First-principles data

Re4S3Te5 in P3m1 | rVV10 | density: 9.049 g/cm³ | mean distance to the nearest neighbour: 2.591 Å | lattice constant a: 3.387 Å | mean distance from the Re site to its 6 nearest neighbours: 2.643 Å
ZrSiGe$_2$S$_8$ in No. 71 | DFT (PBE) | density: 3.517 g/cm³ | mean distance to the nearest neighbour: 2.361 Å | lattice constant a: 7.310 Å | lattice constant b: 8.192 Å | lattice constant c: 8.217 Å | mean distance from the Si site to its 6 nearest neighbours: 2.355 Å